1. Ge + Ta system (two neutral atoms in free space), lowest-energy state found, with respect to the isolated atoms: scalar-relativistic CCSD(T) (remark: not checked against measurements; lacks spin-orbit coupling, which matters here) interaction energy (1.6 Å apart) 10.59 eV, interaction energy (1.8 Å apart) 2.136 eV, interaction energy (2 Å apart) -1.444 eV, interaction energy (2.2 Å apart) -2.653 eV
2. an isolated pair of neutral P and I atoms, lowest electronic state found, relative to the separate atoms: scalar-relativistic PBE0 (remark: not checked against measurements) interaction energy (0.6 Å apart) 873.2 eV, interaction energy (0.7 Å apart) 528.7 eV, interaction energy (0.8 Å apart) 328.4 eV, interaction energy (0.9 Å apart) 213.3 eV, interaction energy (1 Å apart) 143.7 eV, interaction energy (1.1 Å apart) 98.73 eV
3. Be + Al system (two neutral atoms in free space), lowest-energy state found, with respect to the isolated atoms: scalar-relativistic ωB97M-V (remark: not checked against measurements) interaction energy (0.25 Å apart) 858.3 eV, interaction energy (0.3 Å apart) 613.7 eV, interaction energy (0.35 Å apart) 447.2 eV, interaction energy (0.4 Å apart) 329.2 eV, interaction energy (0.45 Å apart) 244.5 eV, interaction energy (0.5 Å apart) 183.7 eV
4. an isolated pair of neutral Ni and Ga atoms, lowest electronic state found, relative to the separate atoms: scalar-relativistic Hartree-Fock (remark: not checked against measurements) interaction energy (0.25 Å apart) 9038.0 eV, interaction energy (0.3 Å apart) 5882.9 eV, interaction energy (0.35 Å apart) 4012.9 eV, interaction energy (0.4 Å apart) 2691.4 eV, interaction energy (0.45 Å apart) 1856.9 eV, interaction energy (0.5 Å apart) 1322.9 eV
5. Zr + Ru system (two neutral atoms in free space), lowest-energy state found, with respect to the isolated atoms: scalar-relativistic CCSD(T) (remark: not checked against measurements; less sure, as one determinant describes the pair poorly) interaction energy (0.45 Å apart) 3558.2 eV, interaction energy (0.8 Å apart) 516.2 eV, interaction energy (1.2 Å apart) 60.47 eV, interaction energy (1.3 Å apart) 33.33 eV, interaction energy (1.4 Å apart) 16.58 eV, interaction energy (1.5 Å apart) 6.356 eV
6. N + Ta system (two neutral atoms in free space), lowest-energy state found, with respect to the isolated atoms: scalar-relativistic PBE0 (remark: not checked against measurements; lacks spin-orbit coupling, which matters here) interaction energy (1.4 Å apart) -3.077 eV, interaction energy (1.5 Å apart) -5.355 eV
7. In + Xe system (two neutral atoms in free space), lowest-energy state found, with respect to the isolated atoms: scalar-relativistic r2SCAN (remark: not checked against measurements) interaction energy (1.4 Å apart) 62.65 eV, interaction energy (1.5 Å apart) 44.09 eV, interaction energy (1.6 Å apart) 31.33 eV, interaction energy (1.8 Å apart) 16.05 eV, interaction energy (2 Å apart) 8.295 eV, interaction energy (2.2 Å apart) 4.290 eV
8. Y + Ru system (two neutral atoms in free space), lowest-energy state found, with respect to the isolated atoms: scalar-relativistic r2SCAN (remark: not checked against measurements) interaction energy (1.3 Å apart) 36.89 eV, interaction energy (1.4 Å apart) 19.93 eV, interaction energy (1.5 Å apart) 9.422 eV, interaction energy (1.6 Å apart) 3.067 eV, interaction energy (1.8 Å apart) -2.564 eV, interaction energy (2 Å apart) -3.833 eV
9. Si + W system (two neutral atoms in free space), lowest-energy state found, with respect to the isolated atoms: scalar-relativistic ωB97M-V (remark: not checked against measurements; lacks spin-orbit coupling, which matters here) interaction energy (0.9 Å apart) 185.4 eV, interaction energy (1 Å apart) 117.5 eV, interaction energy (1.1 Å apart) 74.48 eV, interaction energy (1.2 Å apart) 47.53 eV, interaction energy (1.3 Å apart) 29.90 eV, interaction energy (1.4 Å apart) 18.45 eV
10. an isolated pair of neutral F and Se atoms, lowest electronic state found, relative to the separate atoms: scalar-relativistic Hartree-Fock (remark: not checked against measurements) interaction energy (0.15 Å apart) 10199.3 eV, interaction energy (0.2 Å apart) 5880.7 eV, interaction energy (0.25 Å apart) 3783.3 eV, interaction energy (0.3 Å apart) 2495.1 eV, interaction energy (0.35 Å apart) 1693.4 eV, interaction energy (0.4 Å apart) 1184.5 eV
11. Os + Bi system (two neutral atoms in free space), lowest-energy state found, with respect to the isolated atoms: scalar-relativistic MP2 (remark: not checked against measurements; lacks spin-orbit coupling, which matters here; less sure, as one determinant describes the pair poorly) interaction energy (1.6 Å apart) 27.02 eV
12. an isolated pair of neutral Ni and Y atoms, lowest electronic state found, relative to the separate atoms: scalar-relativistic Hartree-Fock (remark: not checked against measurements) interaction energy (0.6 Å apart) 984.2 eV, interaction energy (0.7 Å apart) 541.6 eV, interaction energy (0.8 Å apart) 302.3 eV, interaction energy (0.9 Å apart) 176.7 eV, interaction energy (1 Å apart) 107.4 eV, interaction energy (1.1 Å apart) 67.06 eV
13. Mn + Kr system (two neutral atoms in free space), lowest-energy state found, with respect to the isolated atoms: scalar-relativistic LDA (remark: not checked against measurements) interaction energy (0.6 Å apart) 837.1 eV, interaction energy (0.7 Å apart) 497.7 eV, interaction energy (0.8 Å apart) 300.8 eV, interaction energy (0.9 Å apart) 183.0 eV, interaction energy (1 Å apart) 114.9 eV, interaction energy (1.1 Å apart) 74.16 eV
14. Ni + In system (two neutral atoms in free space), lowest-energy state found, with respect to the isolated atoms: scalar-relativistic ωB97M-V (remark: not checked against measurements) interaction energy (2.2 Å apart) -1.349 eV
15. Ni + Re system (two neutral atoms in free space), lowest-energy state found, with respect to the isolated atoms: scalar-relativistic ωB97M-V (remark: not checked against measurements) interaction energy (0.35 Å apart) 7470.9 eV, interaction energy (0.4 Å apart) 5033.1 eV, interaction energy (0.45 Å apart) 3511.5 eV, interaction energy (0.5 Å apart) 2517.3 eV, interaction energy (0.6 Å apart) 1344.8 eV, interaction energy (0.7 Å apart) 726.3 eV
16. an isolated pair of neutral B and Hg atoms, lowest electronic state found, relative to the separate atoms: scalar-relativistic LDA (remark: not checked against measurements) interaction energy (0.5 Å apart) 652.2 eV, interaction energy (0.6 Å apart) 375.3 eV, interaction energy (0.7 Å apart) 219.8 eV, interaction energy (0.8 Å apart) 130.4 eV, interaction energy (0.9 Å apart) 79.08 eV, interaction energy (1 Å apart) 48.91 eV
17. O + Lu system (two neutral atoms in free space), lowest-energy state found, with respect to the isolated atoms: scalar-relativistic CCSD(T) (remark: not checked against measurements) interaction energy (1.1 Å apart) 23.32 eV, interaction energy (1.2 Å apart) 11.35 eV, interaction energy (1.3 Å apart) 3.736 eV, interaction energy (1.4 Å apart) -1.138 eV, interaction energy (1.5 Å apart) -4.139 eV
18. Sr + In system (two neutral atoms in free space), lowest-energy state found, with respect to the isolated atoms: scalar-relativistic Hartree-Fock (remark: not checked against measurements) interaction energy (1.3 Å apart) 71.70 eV, interaction energy (1.4 Å apart) 50.67 eV, interaction energy (1.5 Å apart) 36.18 eV, interaction energy (1.6 Å apart) 26.08 eV, interaction energy (1.8 Å apart) 13.91 eV, interaction energy (2 Å apart) 7.574 eV
19. an isolated pair of neutral H and Te atoms, lowest electronic state found, relative to the separate atoms: scalar-relativistic ωB97M-V (remark: not checked against measurements) interaction energy (1.2 Å apart) 0.794 eV, interaction energy (1.3 Å apart) -1.055 eV, interaction energy (1.4 Å apart) -2.134 eV
20. S + I system (two neutral atoms in free space), lowest-energy state found, with respect to the isolated atoms: scalar-relativistic CCSD(T) (remark: not checked against measurements) interaction energy (1 Å apart) 154.6 eV, interaction energy (1.1 Å apart) 105.9 eV, interaction energy (1.2 Å apart) 71.98 eV, interaction energy (1.3 Å apart) 47.91 eV, interaction energy (1.4 Å apart) 30.94 eV, interaction energy (1.5 Å apart) 19.23 eV
21. Y + W system (two neutral atoms in free space), lowest-energy state found, with respect to the isolated atoms: scalar-relativistic LDA (remark: not checked against measurements) interaction energy (0.35 Å apart) 9718.8 eV, interaction energy (0.4 Å apart) 6669.1 eV, interaction energy (0.45 Å apart) 4689.2 eV, interaction energy (0.5 Å apart) 3319.8 eV, interaction energy (0.6 Å apart) 1738.5 eV, interaction energy (0.7 Å apart) 986.8 eV
22. an isolated pair of neutral Si and Ti atoms, lowest electronic state found, relative to the separate atoms: scalar-relativistic MP2 (remark: not checked against measurements) interaction energy (1.8 Å apart) -0.457 eV, interaction energy (2 Å apart) -2.281 eV
23. Ca + Sc system (two neutral atoms in free space), lowest-energy state found, with respect to the isolated atoms: scalar-relativistic r2SCAN (remark: not checked against measurements) interaction energy (0.2 Å apart) 8120.9 eV, interaction energy (0.25 Å apart) 5183.1 eV, interaction energy (0.3 Å apart) 3411.8 eV, interaction energy (0.35 Å apart) 2337.4 eV, interaction energy (0.4 Å apart) 1651.4 eV, interaction energy (0.45 Å apart) 1198.4 eV
24. Ca + Y system (two neutral atoms in free space), lowest-energy state found, with respect to the isolated atoms: scalar-relativistic PBE0 (remark: not checked against measurements) interaction energy (2 Å apart) 3.596 eV, interaction energy (2.2 Å apart) 1.880 eV, interaction energy (2.4 Å apart) 1.007 eV, interaction energy (2.6 Å apart) 0.345 eV, interaction energy (2.8 Å apart) -0.083 eV
25. Br + Ag system (two neutral atoms in free space), lowest-energy state found, with respect to the isolated atoms: scalar-relativistic PBE0 (remark: not checked against measurements) interaction energy (0.7 Å apart) 798.8 eV, interaction energy (0.8 Å apart) 491.7 eV, interaction energy (0.9 Å apart) 300.3 eV, interaction energy (1 Å apart) 183.3 eV, interaction energy (1.1 Å apart) 113.3 eV, interaction energy (1.2 Å apart) 70.99 eV
26. Tc + W system (two neutral atoms in free space), lowest-energy state found, with respect to the isolated atoms: scalar-relativistic MP2 (remark: not checked against measurements; lacks spin-orbit coupling, which matters here; far from CCSD(T), as second order isn't enough) interaction energy (1.4 Å apart) 17.77 eV, interaction energy (1.5 Å apart) 6.091 eV, interaction energy (1.6 Å apart) -2.825 eV
27. H + Rb system (two neutral atoms in free space), lowest-energy state found, with respect to the isolated atoms: scalar-relativistic r2SCAN (remark: not checked against measurements) interaction energy (0.25 Å apart) 485.3 eV, interaction energy (0.3 Å apart) 329.4 eV, interaction energy (0.35 Å apart) 236.6 eV, interaction energy (0.4 Å apart) 176.4 eV, interaction energy (0.45 Å apart) 134.4 eV, interaction energy (0.5 Å apart) 103.6 eV
28. Ru + Te system (two neutral atoms in free space), lowest-energy state found, with respect to the isolated atoms: scalar-relativistic LDA (remark: not checked against measurements) interaction energy (0.35 Å apart) 8725.6 eV, interaction energy (0.4 Å apart) 6007.9 eV, interaction energy (0.45 Å apart) 4332.6 eV, interaction energy (0.5 Å apart) 3222.7 eV, interaction energy (0.6 Å apart) 1838.2 eV, interaction energy (0.7 Å apart) 1054.1 eV
29. an isolated pair of neutral Al and Pb atoms, lowest electronic state found, relative to the separate atoms: scalar-relativistic Hartree-Fock (remark: not checked against measurements) interaction energy (0.25 Å apart) 10005.8 eV, interaction energy (0.3 Å apart) 6436.4 eV, interaction energy (0.35 Å apart) 4352.9 eV, interaction energy (0.4 Å apart) 3048.1 eV, interaction energy (0.45 Å apart) 2180.1 eV, interaction energy (0.5 Å apart) 1588.7 eV
30. Zr + Te system (two neutral atoms in free space), lowest-energy state found, with respect to the isolated atoms: scalar-relativistic Hartree-Fock (remark: not checked against measurements) interaction energy (1.4 Å apart) 57.94 eV, interaction energy (1.5 Å apart) 39.90 eV, interaction energy (1.6 Å apart) 27.45 eV, interaction energy (1.8 Å apart) 11.87 eV, interaction energy (2 Å apart) 3.687 eV, interaction energy (2.2 Å apart) -0.187 eV
31. Kr + La system (two neutral atoms in free space), lowest-energy state found, with respect to the isolated atoms: scalar-relativistic CCSD(T) (remark: not checked against measurements) interaction energy (1.6 Å apart) 32.75 eV, interaction energy (1.8 Å apart) 16.81 eV, interaction energy (2 Å apart) 8.661 eV, interaction energy (2.4 Å apart) 2.274 eV, interaction energy (2.6 Å apart) 1.103 eV, interaction energy (2.8 Å apart) 0.539 eV
32. Be + Ir system (two neutral atoms in free space), lowest-energy state found, with respect to the isolated atoms: scalar-relativistic ωB97M-V (remark: not checked against measurements; lacks spin-orbit coupling, which matters here) interaction energy (0.7 Å apart) 160.0 eV, interaction energy (0.8 Å apart) 94.89 eV, interaction energy (0.9 Å apart) 56.82 eV, interaction energy (1 Å apart) 34.27 eV, interaction energy (1.1 Å apart) 20.76 eV, interaction energy (1.2 Å apart) 12.44 eV